Simulation summary

Formula & System & Functional & Remark & Result \\
\hline
uncovered Pt(111) substrate & one impact of a neutral 6.8 eV Xe atom, incident at 45° from the normal, on a line that passes 1.31 Å from Pt at the top and 1.61 Å from Pt at the top, slab at 0 K, depths below the host's highest atom, negative above it & r2SCAN molecular dynamics & one trajectory, not a mean & potential energy gained by the system at time 1.3 fs -0.07 eV; potential energy gained by the system at time 24 fs -0.11 eV; potential energy gained by the system at time 44.4 fs -0.12 eV; potential energy gained by the system at time 64.8 fs 0.02 eV; potential energy gained by the system at time 85.7 fs 0.65 eV; potential energy gained by the system at time 108.4 fs 1.82 eV \\
uncovered W(100) substrate & one impact of a neutral 8 eV He atom, incident along the normal, on a line that passes 1.63 Å from W at the top and 1.06 Å from W 1.5 Å below the top, slab at 0 K, depths below the host's highest atom, negative above it & r2SCAN molecular dynamics & one trajectory, not a mean & potential energy gained by the system at time 23.4 fs 6.80 eV; potential energy gained by the system at time 26.6 fs 6.26 eV; potential energy gained by the system at time 39.5 fs 3.91 eV; potential energy gained by the system at time 48.3 fs 1.43 eV; potential energy gained by the system at time 52 fs 0.84 eV; potential energy gained by the system at time 59.2 fs 0.58 eV \\
bare silicon (100) with p(2×2) dimer buckling & recoil ejection of Si from the surface, kick along the outward normal to the Si atom, which has 4 Si-Si bonds to the surface and lies 1.46 Å below the highest atom, 1.18 nm² cell at 0 K, one trajectory after a recoil of 10.49 eV & r2SCAN molecular dynamics & - & potential energy gained by the system at time 58.78 fs 6.87 eV; potential energy gained by the system at time 72.53 fs 7.69 eV; potential energy gained by the system at time 89.35 fs 8.19 eV; potential energy gained by the system at time 109.74 fs 8.43 eV \\